Computed values

sp²-bonded amorphous BN, reaction B-N + NH3 → B-NH2 + H-N of one molecule with one B-N bond, at the product geometry, for one 1.47 Å bond chosen as representative, which had 3 N around the attacked B and 3 B around the leaving N, at 110° and 122° to the bond by r2SCAN+rVV10 (remark: the glass is a bond-switching model; other bonds change too; the attacked bond doesn't fully break) -> Bader atomic charge Q of the attacked boron centre 2.26 e, q_Bader(leaving N) -1.93 e, Bader effective charge of the N atom originating from the molecule -1.55 e, net Bader charge on the transferring H 0.44 e
H-containing amorphous SiBCN (8 at.% H, simulated as Si28B24N54C8H10), reaction B-N + NH3 → B-NH2 + H-N of one molecule with one B-N bond, at one 1.58 Å bond picked as typical, with the attacked B bonded to 3 N, and the leaving N to 3 B and 1 Si at angles of 103°, 106° and 136° to the bond, before the molecule comes by r2SCAN+rVV10 (remark: the glass is a bond-switching model) -> Bader atomic charge Q of the attacked boron centre 2.25 e, q_Bader(leaving N) -2.25 e
borophosphosilicate glass (BPSG) with 3 B and 2 P atoms per 14 Si atoms (Si28B6P4O75 cell), reaction B-O + NH3 → B-NH2 + H-O of one molecule with one B-O bond, at one 1.38 Å bond picked for a low transition state, with the attacked B bonded to 3 O, and the leaving O to 1 B and 1 P at an angle of 140° to the bond, before the molecule comes by r2SCAN+rVV10 (remark: the glass is a bond-switching model) -> Bader atomic charge Q of the attacked boron centre 2.44 e, q_Bader(leaving O) -1.59 e
borosilicate glass (BSG) with 4 B atoms per 15 Si atoms (Si30B8O72 cell), reaction B-O + HF → B-F + H-O of one molecule with one B-O bond, prior to reaction, with the molecule alongside one representative 1.36 Å bond between the attacked B, bound to 3 O, and the leaving O, bridging 1 B and 1 Si at 145° by r2SCAN+rVV10 (remark: the glass is a bond-switching model) -> Bader atomic charge Q of the attacked boron centre 2.43 e, q_Bader(leaving O) -1.63 e, Bader effective charge of the F atom originating from the molecule -0.80 e, net Bader charge on the transferring H 0.76 e